- GeSiC3 (space group Imm2, No. 44): DFT (PBEsol) density of states within about 0.4 eV of the Fermi level 0.105 states/eV per atom
- IrB (iridium monoboride) (space group P-6m2, No. 187): DFT (r2SCAN) density of states within about 0.4 eV of the Fermi level 0.325 states/eV per atom
- Ba2P (space group Cmce, No. 64), substitutional sulfur impurity at the phosphorus site, 1-in-8 replacement: DFT (PBEsol) density of states within about 0.4 eV of the Fermi level 0.748 states/eV per atom
- Hf2V3Co (space group R-3m, No. 166), neutral cobalt monovacancy, 24 atoms per supercell: DFT (r2SCAN) (remark: doubtful: the average over energy may be far from the value at the Fermi level itself, and can even change the other way) density of states within about 0.4 eV of the Fermi level 1.157 states/eV per atom
- NiAg2Cu5 (space group R3m), Cd substituting for Ag (next to 6 Ag and 6 Cu), 25% Cd: DFT (PBEsol) density of states within about 0.4 eV of the Fermi level 0.498 states/eV per atom
- fct iron platinum, substitutional cadmium impurity at the platinum site, 1-in-16 replacement: DFT (r2SCAN) density of states within about 0.4 eV of the Fermi level 0.585 states/eV per atom, spin polarisation near the Fermi level -56.65 %, largest spin moment on one atom 3.302 μB
- Sr2CoO2Cl2 (space group I4/mmm, No. 139), substitutional aluminum impurity at the cobalt site, 1-in-5 replacement: HSE12 (remark: doubtful: the run may have ended in a false, metastable or unconverged electronic or spin state) density of states within about 0.4 eV of the Fermi level 0.051 states/eV per atom
- Sc2Mn3Al (space group R-3m, No. 166), substitutional magnesium impurity at the scandium site, 1-in-8 replacement: DFT (PBEsol) density of states within about 0.4 eV of the Fermi level 0.984 states/eV per atom
- RhIn4 (space group P2/m, No. 10): SOGGA density of states within about 0.4 eV of the Fermi level 0.495 states/eV per atom
- Ba5Al6 (space group P-6m2, No. 187), substitutional calcium impurity at the barium site (16-fold site), 1-in-15 replacement: DFT (PBEsol) density of states within about 0.4 eV of the Fermi level 0.681 states/eV per atom
- L12 TaRh3 (space group Pm-3m, No. 221): HSE12 density of states within about 0.4 eV of the Fermi level 0.335 states/eV per atom
- La8Ru3Pt2 (space group P-1, No. 2), neutral ruthenium monovacancy (6-fold site), 26 atoms per supercell: DFT (PBEsol) density of states within about 0.4 eV of the Fermi level 0.818 states/eV per atom
- Mg4IrZn (space group I4/m, No. 87), substitutional gold impurity at the iridium site, 1-in-10 replacement: hybrid DFT (HSE06) density of states within about 0.4 eV of the Fermi level 0.357 states/eV per atom
- YMn2Si2 (space group I4/mmm, No. 139), substitutional molybdenum impurity at the manganese site, 1-in-10 replacement: DFT (r2SCAN) density of states within about 0.4 eV of the Fermi level 0.558 states/eV per atom, spin polarisation near the Fermi level -13.80 %, net spin moment of the cell 21.55 μB, largest spin moment on one atom 2.837 μB
- ordered ZrIn0.5Al0.5 (space group P4/mmm, No. 123): v2-sregTM density of states within about 0.4 eV of the Fermi level 0.667 states/eV per atom
- Mg6ZnGa (space group Fmmm): SG4 density of states within about 0.4 eV of the Fermi level 0.392 states/eV per atom